DFT results

formula  symmetry  theory  excess of the minimum direct energy gap over E<sub>g</sub> as predicted by the optimally tuned hybrid [eV]
MgGa2SnN4  Pc  an optimally tuned hybrid (PBE-based, with a spin-orbit correction)  0.00